Simulation summary

## MgTiPd4Zn2 (space group P4/mmm)
r²SCAN results
real part of the relative permittivity at 633 nm: 2.4
absorptive part ε_2 of the complex permittivity for 633 nm light: 22

## Ca4In3Ge4 (space group C2/m, No. 12)
r²SCAN results
real part of the relative permittivity at 633 nm: 3.6
absorptive part ε_2 of the complex permittivity for 633 nm light: 24

## Ac2IrTe (space group R-3m, No. 166)
r2SCAN+rVV10 results
real part of the relative permittivity at 633 nm: 8.2
absorptive part ε_2 of the complex permittivity for 633 nm light: 12

## Mg2AgZn3 (space group Fmmm, No. 69)
r²SCAN results
real part of the relative permittivity at 633 nm: -13
absorptive part ε_2 of the complex permittivity for 633 nm light: 29

## ScHfCo2Al4 (space group Amm2, No. 38)
r²SCAN results
real part of the relative permittivity at 633 nm: 1.8
absorptive part ε_2 of the complex permittivity for 633 nm light: 20

## Hf2AuAl3 (space group R-3m, No. 166)
r²SCAN results
real part of the relative permittivity at 633 nm: 2.3
absorptive part ε_2 of the complex permittivity for 633 nm light: 20

## MgHfTi (space group Cmcm)
r²SCAN results
real part of the relative permittivity at 633 nm: -4.2
absorptive part ε_2 of the complex permittivity for 633 nm light: 31

## Mg8IrPd2 (space group Immm)
r²SCAN results
real part of the relative permittivity at 633 nm: -9.7
absorptive part ε_2 of the complex permittivity for 633 nm light: 13

## Ti4AuSi4 (space group C2/m, No. 12)
r²SCAN results
real part of the relative permittivity at 633 nm: 2.4
absorptive part ε_2 of the complex permittivity for 633 nm light: 20

## Zr5Cd3 (space group P4/mmm)
r²SCAN results
real part of the relative permittivity at 633 nm: -2.6
absorptive part ε_2 of the complex permittivity for 633 nm light: 20

## Y4GeTe2S (space group P2/m, No. 10)
r2SCAN+rVV10 results
real part of the relative permittivity at 633 nm: 4.2
absorptive part ε_2 of the complex permittivity for 633 nm light: 8.6

## CaPt2In7 (space group I4/mmm)
r²SCAN results
real part of the relative permittivity at 633 nm: -10
absorptive part ε_2 of the complex permittivity for 633 nm light: 18

## La3RuTe2 (space group I4/mmm, No. 139)
r2SCAN+rVV10 results
real part of the relative permittivity at 633 nm: 10
absorptive part ε_2 of the complex permittivity for 633 nm light: 4.4

## InGa2Sn (space group P4/mmm, No. 123)
r²SCAN results
real part of the relative permittivity at 633 nm: -45
absorptive part ε_2 of the complex permittivity for 633 nm light: 21

## Y2CoAl4Ge2 (space group I4/mmm)
r²SCAN results
real part of the relative permittivity at 633 nm: 7.9
absorptive part ε_2 of the complex permittivity for 633 nm light: 19

## PtAgAuZn (space group P4mm, No. 99)
r²SCAN results
real part of the relative permittivity at 633 nm: -12
absorptive part ε_2 of the complex permittivity for 633 nm light: 12

## Sr3Ca4Au4 (space group Immm, No. 71)
r²SCAN results
real part of the relative permittivity at 633 nm: -12
absorptive part ε_2 of the complex permittivity for 633 nm light: 10

## MgRu2Sb2 (space group I4/mmm, No. 139)
r²SCAN results
real part of the relative permittivity at 633 nm: 3.9
absorptive part ε_2 of the complex permittivity for 633 nm light: 20

## MgHfZn2 (space group P4/mmm, No. 123)
r²SCAN results
real part of the relative permittivity at 633 nm: -0.62
absorptive part ε_2 of the complex permittivity for 633 nm light: 16

## Pd5GeAs (space group P4/mmm, No. 123)
r²SCAN results
real part of the relative permittivity at 633 nm: -9.4
absorptive part ε_2 of the complex permittivity for 633 nm light: 33

## LaPt5Ga2 (space group Immm)
r²SCAN results
real part of the relative permittivity at 633 nm: 1.4
absorptive part ε_2 of the complex permittivity for 633 nm light: 25

## HfCuGe (space group P63/mmc, No. 194)
r²SCAN results
real part of the relative permittivity at 633 nm: 1.0
absorptive part ε_2 of the complex permittivity for 633 nm light: 24

## NbNiCu (space group P-6m2, No. 187)
r²SCAN results
real part of the relative permittivity at 633 nm: 7.2
absorptive part ε_2 of the complex permittivity for 633 nm light: 26

## Ca5AgZn4 (space group P4/mmm, No. 123)
r²SCAN results
real part of the relative permittivity at 633 nm: -3.9
absorptive part ε_2 of the complex permittivity for 633 nm light: 5.7